Computed values

Ca2SnO2S2 [C2/m], at 300 K by DFT-r2SCAN => median free path of the heat carriers 16 nm, median group velocity v_g of the heat carriers 2.7 km/s, median phonon scattering time for heat-carrying modes 5.3 ps
V2S3 [P-1, #2], T = 300 K by DFT-r2SCAN => median free path of the heat carriers 9.7 nm, median group velocity v_g of the heat carriers 3.3 km/s, median phonon scattering time for heat-carrying modes 2.9 ps
BiMnVO5 [P-1, #2], T = 600 K by r2SCAN+U => median free path of the heat carriers 16 nm, median group velocity v_g of the heat carriers 2.2 km/s, median phonon scattering time for heat-carrying modes 6.8 ps
RbMg4Sb3 [P4/mmm, #123], T = 300 K by r2SCAN+rVV10 => median free path of the heat carriers 9.8 nm, median group velocity v_g of the heat carriers 1.7 km/s, median phonon scattering time for heat-carrying modes 6.8 ps